Simulation summary

Pb3Sn2SSe4 in R3m by mTASK (remark: doubtful) => conduction-band effective mass 0.17 m0
Cd2Mn2SeTe3 in P3m1 by MACE-MPA-0 (machine-learned potential) (remark: without LO-TO splitting) => top zone-centre optical mode 179 cm^-1
orthorhombic Mn3FeCo2Ni6 in Pmm2, (001)-plane biaxial strain: -2% by HISS => DOS near E_F (about ±0.4 eV) 0.350 states/eV per atom, electron spin polarization in an energy window around E_F -52.92 %, maximum atom-resolved spin moment 3.836 μB
orthorhombic Ta2Se5 in Pmmn, (001)-plane biaxial strain: -3% by r²SCAN+D3(BJ) => computed E_gap 0.61 eV